Calculated properties

According to r2SCAN+SOC, bromine substituting for polonium (Br_{Po}) in Ra2CuPoO6 (space group Fm-3m) (1 in every 4 substituted) has a density of states within about 0.4 eV of the Fermi level of 0.266 states/eV per atom.

According to r2SCAN+SOC, InGa4AsSb4 (space group R3m) has a density of states within about 0.4 eV of the Fermi level of 0.038 states/eV per atom.

According to r2SCAN+SOC, a neutral C vacancy (next to 2 Si and 2 Ta) in TaSiC2 (space group P-4m2) (32-atom cell) has a density of states within about 0.4 eV of the Fermi level of 0.308 states/eV per atom.

At the PBEsol+SOC level, C15 TiCo2 shows a density of states within about 0.4 eV of the Fermi level of 1.422 states/eV per atom.

At the WC level, Sc4GaC2Bi (space group P-6m2) shows a density of states within about 0.4 eV of the Fermi level of 0.422 states/eV per atom.

At the r2SCAN+SOC level, a neutral ruthenium vacancy (V_{Ru}) in RuCu2Al3 (space group P4/mmm) (24 atoms/cell) (remark: doubtful) shows a density of states within about 0.4 eV of the Fermi level of 0.269 states/eV per atom.

According to r2SCAN meta-GGA, nickel oxide (NiO) (space group P42/mmc) has a density of states within about 0.4 eV of the Fermi level of 0.359 states/eV per atom.

According to HSE06 hybrid DFT, a neutral palladium-on-zirconium antisite (Pd_{Zr}) in Sc2ZrPd (space group P4/mmm) (32 atoms/cell) has a density of states within about 0.4 eV of the Fermi level of 0.784 states/eV per atom.

At the r2SCAN+SOC level, hafnium substituting for titanium (Hf_{Ti}) in TiRuAl5 (space group P4/mmm) (1 in every 4 substituted) shows a density of states within about 0.4 eV of the Fermi level of 0.383 states/eV per atom.

At the HISS level, beryllium substituting for aluminum (Be_{Al}) in Ta2AlC MAX phase (space group P63/mmc) (with 12.5% beryllium) shows a density of states within about 0.4 eV of the Fermi level of 0.237 states/eV per atom.

At the HSE06 hybrid DFT level, a neutral carbon interstitial defect (C_{i}) in Y2Zn2In (space group P4/mbm) (30 atoms/cell) shows a density of states within about 0.4 eV of the Fermi level of 0.539 states/eV per atom.

At the r2SCAN meta-GGA level, a neutral Ge vacancy (next to 1 Ge and 4 Ru) in Ca2Ru3CoGe4 (space group P-4m2) (30-atom cell) (remark: doubtful: the average over energy may be far from the value at the Fermi level itself, and can even change the other way) shows a density of states within about 0.4 eV of the Fermi level of 0.541 states/eV per atom.